Computed values

Ti3Ag in #194 was studied in GGA-PBEsol (remark: doubtful: the cell and its end members may not have kept one structure), where its mixing energy relative to Ti and Ag in the P63/mmc structure equals 82.29 meV/atom.